Within r2SCAN, H interstitial at the coincidence-site-lattice interface between NiAl(110) and Ta-terminated TaN(0001) with the WC structure (1.51 nm² of interface per solute atom, surface cell ratio 13:20, relative rotation 16.1°, residual TaN strain 1.5% / -0.6%) (remark: not checked against measurements; an idealized interface, with no sites tried inside the TaN; the host has moments that may be an artifact; the conductor would break within itself first) is found to have a surface segregation energy of an interstitial solute from bulk NiAl onto the TaN fracture surface (< 0 when bound) of -2.24 eV.

Within harmonic transition-state theory on rev-vdW-DF2, the reaction Ti(N(CH3)2)2Cl* + Al(CH3)2Cl2* → Ti(N(CH3)2)2(CH3)Cl* + Al(CH3)Cl2* on Al-terminated Al3Ti(110) (remark: this method missed its lab check on barriers; only an estimate, as no saddle converged) is found to have a log10 of the forward rate coefficient in s⁻¹ per surface site at 200 °C, for unit coverages of the reactants of -3.4, a log10 of the forward rate coefficient in s⁻¹ per surface site at 300 °C, for unit coverages of the reactants of -0.9, a log10 of the forward rate coefficient in s⁻¹ per surface site at 400 °C, for unit coverages of the reactants of 0.9 and a log10 of the backward rate constant in site⁻¹ s⁻¹ at 300 °C and unit coverages of -0.4.

Within HISS + transition-state theory with r2SCAN prefactors, H interstitial in 5:1:3 (In:Ga:Zn) amorphous In-Ga-Zn oxide (N = 168 atoms, sample 3) (remark: a learned potential made the glass; the activation energy is too high, to judge by measurements) is found to have an activation energy of the defect's diffusivity at charge +1, 100 to 400 °C of 1.35 eV and a log₁₀(D₀ / cm² s⁻¹) for charge state +1, 100–400 °C of -1.9.

Within PBEsol at r2SCAN's lattice, the N_O-Hᵢ complex in cubic diindium trioxide (charge 0, C1 symmetry, local vibrational mode: the 2nd highest of 4, a bend or wag of H across its bond to N) is found to have a harmonic vibrational wavenumber of 981 cm-1.

Within r2SCAN+rVV10, one Sr atom on free-standing monolayer h-BN with a V_B + 3 O complex (single B vacancy, 3 rim atoms replaced by O) (at the saddle point for penetration through the sheet) is found to have a nearest-neighbour Sr–N distance of 2.67 Å and a structural deformation energy of the sheet of 8.82 eV.

Within HSE06, Cl_N in disilicon dinitride oxide (Si₂ON₂) [Cmc2₁] (remark: the host's gap may be too narrow) is found to have an ε(+2/0) − Ev of 2.78 eV, an Ec − ε(+2/0) of 3.82 eV, an ε(0/-1) − Ev of 4.17 eV, an Ec − ε(0/-1) of 2.42 eV, an ε(-1/-2) − Ev of 4.45 eV and an Ec − ε(-1/-2) of 2.14 eV.

The reaction Si-O + HCl → Si-Cl + H-O of one molecule with one Si-O bond in non-crystalline SiO₂ with 1 mol of OH per 6 mol of Si (simulation cell Si₃₆O₇₅H₆) (one representative site, d(Si–O) = 1.59 Å, ∠Si–O–Si = 172°, attacked Si bound to 4 O, leaving O to 2 Si) was studied in PBE0-D3(BJ) on r2SCAN+rVV10 geometries (remark: the glass is a bond-switching model), where its computed Γ-point band gap of the cell before the molecule is introduced equals 8.26 eV and its computed Γ-point band gap of the supercell in the pre-reaction complex equals 7.60 eV.

Within r2SCAN, substitutional tungsten on an iridium site in a-Ir₄₅Ta₅₅ (site average) (remark: this method missed its lab check; a learned potential made the glass; only 2 sites gave a value; sites were chosen for an easy hop of the host's atom) is found to have an Ea(vacancy hop) − Ea(Ir self-hop), from barrier difference minus vacancy binding of 0.04 eV.

In_Si in 4H-carborundum (4H polytype, charge 0, spin 1/2, on the hexagonal site of Si, about C1 symmetry, nucleus: Si with 4 C at 1.86 to 1.90 Å, 1.86 Å from the atom with the most spin) was studied in HSE06 (remark: the isotropic part lacks core polarization), where its A_iso(²⁹Si) equals 28.0 MHz and its axial spin-dipolar term b of the ²⁹Si A-tensor (A∥ = a_iso + 2b) equals -2.57 MHz.

RuO(C₂H₅)F₃* dissociation into RuOF₃* and C₂H₅* on Ru(0001) was studied in rev-vdW-DF2 (remark: further bonds break past the saddle), where its Ru-C separation at the saddle point for the dissociating bond equals 2.51 Å, its magnitude of the imaginary vibrational wavenumber at the saddle point, slab kept rigid equals 196 cm-1, its transition-state net Bader charge of the adsorbate equals -1.61 e and its ΔE_ZPE‡ for the forward reaction equals -0.05 eV.

A C atom (bonded to 3 H and C; C-C 1.48 Å) of intact adsorbed acetone on SiO₂ (amorphous, dried, strained and exposed Si, free OH: 1.4/nm²) (at a coverage of 0.69/nm²) was studied in r2SCAN ΔSCF on r2SCAN+rVV10 geometries (remark: its lab check passed, but had no case like this; one small patch, and a learned potential made the glass; the surface is metastable, as it has a lower form; at best metastable, as a reacted form is lower; less sure, as electrons probably drifted into a level that the hole pulls down), where its BE(C 1s) relative to E_vac of the surface prior to adsorption (single-line experimental calibration) equals 292.57 eV.

An O atom (bonded to 2 In and 2 Zn; 3.39 Å from the defect) at an O vacancy holding one H (charge +1; as H on metal; the missing O was bonded to 2 In and 2 Zn; nearest metals Zn at 2.0 Å, Zn at 2.1 Å, In at 2.1 Å, In at 2.4 Å and Zn at 3.4 Å) in amorphous In-Zn-O with In:Zn = 1:2 was studied in r2SCAN (remark: such values missed their lab check; a learned potential made the glass), where its electric quadrupole coupling constant C_Q of the O-17 nucleus equals -3.56 MHz and its η (EFG) equals 0.55.